First-principles data

natively oxidised molybdenum (modelled by amorphous MoO3 with 4.1 OH per square nanometre) against amorphous SiO2 with 4.1 OH per square nanometre, initial uptake of HfCl4 after the inhibitor trimethoxy(propyl)silane (100 Pa; a layer with a one-molecule gap in each cell wherever it stays), precursor at 10 Pa; transition-state theory on ωB97M-V//r²SCAN+rVV10 (no better than guessing on published processes) (remark: r2SCAN+rVV10 missed its lab check on sticking probabilities; first steps on ideal surfaces, not a film's selectivity; one patch of a glass that a learned potential made; the slab has a lower form; this approach missed its lab check on selectivity; uptake on oxidised Mo is rough); log10 of the uptake rate on oxidised Mo over that on SiO2 (150 °C): -0.2